First-principles data

Task: estimate the r2SCAN meta-GGA result for tetragonal Bi2LaNi2 (P4/nmm, #129).
Answer: density 10.16 g/cm3, formation energy with respect to competing phases 99 meV per atom, E_coh 3.98 eV/atom and DOS at the Fermi level 0.42 per eV per atom

Task: estimate the r2SCAN+rVV10 result for cubic Ga4In3Pd3 (Im-3m, #229).
Answer: formation energy per atom -0.42 eV/atom

Task: estimate the r2SCAN meta-GGA result for rhombohedral Cu4HfIn (R-3m, #166).
Answer: total magnetic moment per atom 0.00 μ_B/atom

Task: estimate the DFT code (PBE) result for the Σ7(21-30) grain boundary in rhenium with segregated boron.
Answer: work of separation (WoS) 5.38 J m-2, embrittlement potency -1.16 eV per solute, segregation energy of the least strongly bound solute atom -1.49 eV and grain boundary expansion 0.296 angstrom

Q: What does HSE06 hybrid DFT give for PbSnF6 (R-3)?
A: The calculated Eg (direct) is 7.06 eV.

Task: estimate the r2SCAN meta-GGA result for the orthorhombic Al5Sb2Zr3 (010) surface (Cmmm, #65).
Answer: surface formation energy 0.43 J m-2

Task: estimate the r2SCAN meta-GGA result for V4ZnGe3 (I4/mcm).
Answer: total magnetic moment per atom 0.00 μ_B/atom

Task: estimate the VASP (PBEsol with hybrid band edges) result for 4H-SiC with aluminum doping of 10^20.3 cm⁻³ for a growth temperature of 2200 °C and an anion share of 1.
Answer: common logarithm of the number of holes per cubic centimeter 17.96, decimal logarithm of the solubility in atoms per cubic centimetre 20.36 and dopant supersaturation -0.0450 eV